We ran HSE06 on rock salt PrP (remark: 4f levels left out) and found that its calculated band gap is 0.0 eV.